{"formula": "NaBaTeF", "sg": "P4/nmm", "xc": "r²SCAN+D3(BJ)-ATM", "remark": "without LO-TO splitting", "maximum zone-center phonon frequency (no LO-TO splitting) [cm⁻¹]": 267}